- hexagonal SnNb₃S₆ [P6₃22, #182]: DFT (r2SCAN) phonon energy at which the cumulative resistivity at 77 K reaches 50% of its total 19 meV
- monoclinic BaSnO₂ [P2₁/c, #14], hole transport: r2SCAN+SOC 900 K Seebeck coefficient when doped to 1e+18 carriers per cubic centimeter 683 uV/K, 900 K Seebeck coefficient when doped to 1e+19 carriers per cubic centimeter 485 uV/K, 900 K Seebeck coefficient when doped to 1e+20 carriers per cubic centimeter 289 uV/K, 900 K Seebeck coefficient when doped to 1e+21 carriers per cubic centimeter 109 uV/K
- monoclinic AuSiAs [C2, #5]: DFT (r2SCAN) (remark: signs depend on the cell's orientation) linear EO (Pockels) coefficient r52 -0.42 pm/V, linear EO (Pockels) coefficient r22 0.10 pm/V
- orthorhombic Cs₄Ni₃F₁₀ [Cmce, #64]: r2SCAN+U phonon cutoff frequency 484 cm^-1, average phonon frequency 207 cm^-1, Debye temperature θ_D from the average phonon frequency 398 K, max. phononic bandgap width 26 cm^-1, zero-point energy 38.6 meV atom⁻¹, c_v at 298 K 0.425 J/(g K)
- NaNbS6 [Cc]: DFT (r2SCAN) volume per atom 21.7 A^3/atom
- Sr4GeTe5 [I4]: r2SCAN+rVV10 rms thermal displacement of Sr atoms parallel to c at 298 K 0.116 angstrom, root-mean-square displacement of strontium perpendicular to the c axis at 298 K 0.115 angstrom, rms thermal displacement of Ge atoms parallel to c at 298 K 0.135 angstrom, root-mean-square displacement of germanium perpendicular to the c axis at 298 K 0.202 angstrom, rms thermal displacement of Te atoms parallel to c at 298 K 0.115 angstrom, root-mean-square displacement of tellurium perpendicular to the c axis at 298 K 0.115 angstrom
- La5Pd2O12 [C2/m]: DFT (r2SCAN) root-mean-square displacement of La along one axis at 0 K 0.033 angstrom, root-mean-square displacement of Pd along one axis at 0 K 0.030 angstrom, root-mean-square displacement of O along one axis at 0 K 0.057 angstrom
- orthorhombic MgFeScO₄ [Imma, #74]: r2SCAN+U vibrational contribution to the free energy at 50 K 70 meV atom⁻¹, vibrational contribution to the free energy at 100 K 70 meV atom⁻¹, vibrational contribution to the free energy at 200 K 64 meV atom⁻¹, vibrational contribution to the free energy at 298 K 51 meV atom⁻¹, vibrational contribution to the free energy at 600 K -24 meV atom⁻¹, vibrational contribution to the free energy at 1000 K -178 meV atom⁻¹
- rhombohedral GaTe [R3̄m, #166], for T = 300 K: r2SCAN+rVV10 median mean free path Λ of thermal energy carriers 85 nm, median v_g of heat-carrying phonons 1.8 km s⁻¹, thermal-conductivity-weighted median phonon lifetime 45 ps
- tetragonal BaNi₂Sn₂O₇ [I4/mmm, #139]: r2SCAN+U and HSE06 highest longitudinal-optic (LO) polar mode frequency 778 cm^-1
- tetragonal Mg₂FeF₆ [P4₂/mnm, #136], for T = 600 K: r2SCAN+U phonon thermal conductivity 5.0 W/m·K, isotopically pure lattice thermal conductivity 5.0 W/m·K, κ_L at 100 nm grain size 4.4 W/m·K, lattice component of thermal diffusivity 1.4 mm²/s, volumetric heat capacity at constant volume 3.48 MJ/(m³ K), heat-capacity-weighted anharmonic linewidth (% of frequency) 4.1
- L12 Pt₃Pb: r2SCAN+SOC (remark: The undoped crystal's own electrons and holes change the coefficient by 10 μV/K or more up to 10²¹ per cm³ at 300 K, up to 10²¹ at 600 K and up to 10²¹ at 900 K, and the second set's often at heavier doping and lower temperature too. Those values hang on the overlap, and on giving electrons and holes the same relaxation time. HSE06 gives these bands no gap) intrinsic Seebeck coefficient at 300 K with DOS scattering -63 uV/K, intrinsic Seebeck coefficient at 600 K with DOS scattering -82 uV/K, intrinsic Seebeck coefficient at 900 K with DOS scattering -75 uV/K